DFT results

- Ta3Mo4, (001) film, ~11 Å slab cut parallel to the {100} planes of the cubic parent structure: r²SCAN work function 3.83 eV
- InS, Sn substituting for In in a sheet, 1 in 18: TM (remark: doubtful) work function 4.46 eV
- Sr2Pt3Zn6 [P-62m, No. 189], (10-10) surface, film thickness 20.0 Å: SG4 work function 3.19 eV
- MgTi2C [R-3m, No. 166], (11-20) surface, film thickness 4.6 Å: r²SCAN work function 3.34 eV
- Zr6CO2 [P-31m, No. 162], (10-10) surface, film thickness 4.9 Å: r²SCAN+rVV10 work function 3.23 eV
- Pt2Ag3, (110) film, about 9 Å thick ({210} on the underlying cubic axes), with Li for the outermost Ag: HSE work function 4.15 eV
- TaRu [Cmmm, No. 65], (110) surface, film thickness 9.0 Å: GGA-PBEsol work function 4.60 eV
- Mn2Ag2AlS6, (010) film, film thickness ~10 Å, plane indexed on the ordered lattice, Se replacing the outermost S atoms: r²SCAN work function 5.51 eV